Computed values

## InGaZnO<sub>4</sub> (amorphous, quench rate = 3 K/ps), O atom (bonded to 1 Ga and 2 Zn; to 1 In, 1 Ga and 2 Zn without the defect; 2.63 Å from the defect) at an O vacancy (charge 0; the missing O was bonded to 1 Ga and 2 Zn; nearest metals Zn at 1.5 Å, Ga at 1.7 Å, Zn at 1.9 Å, Zn at 3.2 Å and Zn at 3.5 Å)
r2SCAN meta-GGA results
remark: such values missed their lab check; a learned potential made the glass
oxygen-17 quadrupolar coupling C_Q: 3.64 MHz
asymmetry parameter η of the electric field gradient tensor: 0.76